DFT results

Formula, Symmetry, System, Functional, Result
Mg3Cu5, C222, +1% strain applied along the [001] axis, PET-MAD-S 1.6 (machine-learned potential), total energy per atom referenced to zero strain 0.420 meV per atom; tension-positive uniaxial stress 0.946 GPa
titanium monosilicide, Cmmm, at 7.5 gigapascals, DFT-LDA, lowest zone-centre optic mode frequency (negative when imaginary) 167.8 1/cm